{"formula": "TaW₂HfSe₈", "sg": "P-6m2, No. 187", "case": "P_Se (site 2 of 4), 12.5% P substitution", "xc": "LDA", "density of states within about 0.4 eV of the Fermi level [states/eV per atom]": 0.379}
{"formula": "Al₆Sb₅As", "sg": "P31m, No. 157", "xc": "PBEsol", "hole mass (harmonic mean over directions) [m_e]": 0.216, "shear modulus (Hill average) [GPa]": 29.28, "Young's modulus (Hill average) [GPa]": 74.88, "highest zone-centre vibration of the computed cell [cm⁻¹]": 334.6, "energy of mixing from AlSb and AlAs in the P63mc structure [meV/atom]": 8.969}
{"formula": "Ni6GeSi", "sg": "P4/mmm", "xc": "PBE", "remark": "doubtful", "density of states within about 0.4 eV of the Fermi level [states/eV per atom]": 0.569}
{"formula": "Si₇C", "sg": "P-43m, No. 215", "case": "F_C, substitution level 1/4", "xc": "LDA", "remark": "doubtful: it includes the strain energy of another functional's geometry", "substitution energy [eV]": -2.47}
{"formula": "MgHf₂O₅", "sg": "Cmcm, No. 63", "xc": "MACE-MPA-0 (machine-learned potential)", "remark": "without LO-TO splitting", "highest zone-center phonon frequency [cm⁻¹]": 682}
{"formula": "orthorhombic Ag₂SO₄ (0 1 0) surface", "case": "5.7 Å thick layer", "xc": "MACE-MPA-0 (machine-learned potential)", "surface energy [J/m²]": 0.20}
{"formula": "HfZr₂TaS₈", "case": "Sc_Zr (site 1 of 2) in a sheet, substitution level 1/4", "xc": "PBEsol", "density of states within about 0.4 eV of the Fermi level [states/eV per atom]": 0.192}
{"formula": "ordered GaAs₀.₇₅Sb₀.₂₅", "sg": "Amm2, No. 38", "case": "Hᵢ⁰, supercell size: 32 atoms, reference: pure elements", "xc": "PBEsol", "remark": "doubtful", "formation energy [eV]": 1.28}
{"formula": "HfNbN₂ (0 1 0) surface", "sg": "C2/m, No. 12", "case": "7.7 Å thick layer", "xc": "PBE", "work function [eV]": 3.96}
{"formula": "MgGeO₃ (0 0 1) surface", "sg": "C2/m, No. 12", "case": "17.2 Å thick layer", "xc": "rigid-ion Morse (force field)", "surface energy [J/m²]": 1.34}
{"formula": "layered α-LiAlO₂ (11-20) surface", "case": "8.4 Å thick layer", "xc": "PBEsol", "mean distance to the nearest neighbour [Å]": 1.879, "distance between the film's outermost nuclei [Å]": 7.039, "shortest distance between two atoms [Å]": 1.767}
{"formula": "rock-salt SnSe (0 0 1) surface", "sg": "Fm-3m, No. 225", "case": "12.0 Å thick layer", "xc": "LAK", "remark": "doubtful: it includes the strain energy of another functional's geometry", "surface energy [J/m²]": -0.06}
{"formula": "InS", "case": "sheet", "xc": "PBEsol", "ionization potential [eV]": 5.75}
{"formula": "alpha-quartz GeO2", "sg": "P3221", "case": "(0001) surface, 5.7 Å film", "xc": "PBEsol", "surface energy [J/m²]": 1.72}
{"formula": "ordered Sr₀.₅Ca₀.₅CAs₂", "sg": "Pmmm, No. 47", "case": "La_Sr, substitution level 1/4", "xc": "LDA", "density of states within about 0.4 eV of the Fermi level [states/eV per atom]": 0.277}
{"formula": "InGaAl₄P₄As₂", "sg": "C2, No. 5", "xc": "r2SCAN", "hole mass (harmonic mean over directions) [m_e]": 0.294, "highest zone-centre vibration of the computed cell [cm⁻¹]": 427.6, "energy of mixing from GaAl2P2As and InAl2P2As in the Imm2 structure [meV/atom]": 1.664}